formula	space group	system	method	remark	result	measured
FeV$_2$TeS$_5$	Cm	-	r2SCAN+rVV10	doubtful	near-E$_F$ spin polarization -24.27 %	-
Ta$_3$In$_2$S$_6$	R32	-	DFT (PBEsol)	-	DOS near E$_F$ (about ±0.4 eV) 0.263 states/eV per atom	-
Cd$_2$GeSe$_4$	I$\bar{4}$2m	-	DFT (PBEsol)	without LO-TO splitting	maximum zone-center phonon frequency (no LO-TO splitting) 280 1/cm	-
TiMn$_2$P$_2$	I4/mmm	-	BLYP	-	volume per atom 13.3 Å^3/atom	-
AgI$_4$	C2/m	-	HSE06+D3(BJ)	-	calculated electronic band gap 0.00 eV	-
Ba4Hf3Se10	I4/mmm	-	DFT (r2SCAN)	-	m$_e$* 0.24 m_e	-
CdO	Fm$\bar{3}$m	+0.8% biaxial strain parallel to (001)	DFT (r2SCAN)	-	density ρ 8.023 g cm⁻³; average nearest-neighbor distance ⟨d$_{NN}$⟩ 2.344 Å; shortest center-to-vertex distance in the O coordination polyhedron 2.344 Å; largest O–ligand distance in the first coordination shell 2.381 Å; out-of-plane strain normal to (001) -0.775 %	unstrained CdO (cubic, Fm-3m): density = 8150 kg/m³ (298 K)
Hf3Pt4Ge4	Immm	-	PET-OMat-S (machine-learned potential)	-	lowest ω$_{opt}$(Γ) (< 0 if imaginary) 12.48 1/cm	-
Hf$_4$ZrN$_4$	I4/m	-0.5% biaxial strain parallel to (001)	DFT (r2SCAN)	-	volume per atom 12.9 Å^3/atom	-
YPd$_5$Al$_4$	P4/mmm	lattice fixed to that of ScPd$_5$Al$_4$	DFT (PBEsol)	-	calculated electronic band gap 0.00 eV	-
SnBiTe$_3$	P$\bar{3}$1m	-	DFT (LDA)	doubtful: it includes the strain energy of another functional's geometry	formation enthalpy -0.11 eV per atom	-
cubic perovskite NaTaO$_3$	-	-	DFT (r2SCAN)	doubtful	m$_e$* 0.42 m_e	-
ordered Hg$_{0.25}$Cd$_{0.75}$S	R3m	-	DFT (r2SCAN)	-	G$_{VRH}$ 16.35 GPa; Young's modulus (Voigt–Reuss–Hill average) 45.01 GPa; C11 88.47 GPa; C12 49.59 GPa; C13 43.82 GPa	-
Ba$_3$FeSn$_2$O$_9$	P$\bar{3}$m1	-	DFT (r2SCAN)	-	volume per atom 13.5 Å^3/atom	-
CeAuOS	Cmme	-	SevenNet-0 (machine-learned potential)	-	bulk modulus K 70 GPa	-
Ti2Co3Mg2	R3m	-	SevenNet-l3i5 (machine-learned potential)	-	bulk modulus K 99 GPa	-
NiPdHg2	P4/mmm	-	MS-PBEl	-	DOS near E$_F$ (about ±0.2 eV) 0.352 states/eV per atom	-
MgBeCd$_4$S$_6$	Cm	-	PET-MAD-S 1.6 (machine-learned potential)	-	volume per atom 22.6 Å^3/atom	-
Ge$_2$Bi$_2$Se$_5$	Cm	-	DFT (r2SCAN)	-	formation enthalpy -0.27 eV per atom	-
Mg$_3$Cd$_3$Se$_4$Te$_2$	P3m1	-	DFT (r2SCAN)	without LO-TO splitting	maximum zone-center phonon frequency (no LO-TO splitting) 319 1/cm	-
In$_5$GaSe$_6$	Cm	-	PET-OMAD-S+D3(BJ) (machine-learned potential)	-	lowest ω$_{opt}$(Γ) (< 0 if imaginary) 36.05 1/cm	-
Nb$_{15}$Co	Cmmm	+1.6% strain along [010], no Poisson relaxation	hybrid DFT (HSE06)	-	calculated electronic band gap 0.00 eV	-
β-Mg2P2O7	C2/m	-	hybrid DFT (HSE06)	-	calculated electronic band gap 7.56 eV	-
PaRu2In	Fm-3m	+1.6% biaxial strain in the (001) plane	DFT (PBEsol)	-	density ρ 12.51 g cm⁻³; average nearest-neighbor distance ⟨d$_{NN}$⟩ 2.870 Å; shortest center-to-vertex distance in the Pa coordination polyhedron 2.870 Å; largest Pa–ligand distance in the first coordination shell 2.870 Å; out-of-plane strain normal to (001) -1.996 %	-
GaAl4N5	Imm2	-	DFT (PBEsol)	-	formation enthalpy -1.32 eV per atom	-
elpasolite Cs$_2$LiLaI$_6$	-	-	HSE12s	-	calculated min. direct gap 4.081 eV	-
Ce$_3$Co$_2$Zn$_2$	C2/m	pressurized to 9 GPa	DFT (r2SCAN)	-	volume per atom 17.6 Å^3/atom	-
WNi$_8$	I4/mmm	[100] axis strained uniaxially by +1.2%	DFT (r2SCAN)	-	lattice parameter c 3.505 Å; density ρ 10.98 g cm⁻³; average nearest-neighbor distance ⟨d$_{NN}$⟩ 2.482 Å; shortest center-to-vertex distance in the W coordination polyhedron 2.494 Å; largest W–ligand distance in the first coordination shell 2.522 Å; average transverse strain -0.375 %	-
ZrSn$_2$PtSe$_8$	P2/m	-	HSE06+D3	-	volume per atom 25.8 Å^3/atom	-
Li$_{12}$As$_2$BiP	Imm2	[010] axis strained uniaxially by -2.4%	DFT (r2SCAN)	-	m$_e$* 0.29 m_e	-
Rb$_2$K$_2$ZnP$_2$	R$\bar{3}$m	[1$\bar{1}$00] axis strained uniaxially by +1.2%	DFT (LDA)	-	volume per atom 33.4 Å^3/atom	-
Mg$_2$CoSn	P6$_3$/mmc	-	DFT (r2SCAN)	-	DOS near E$_F$ (about ±0.2 eV) 0.553 states/eV per atom	-